First-principles data

| Crystal | Space group | Functional | Magnetic moment per atom [μB per atom] |
|---|---|---|---|
| HgCu3Na7P4 | P1 | r2SCAN | 0.00 |
| wurtz-stannite CdAg2GeS4 | - | r²SCANh | 0.00 |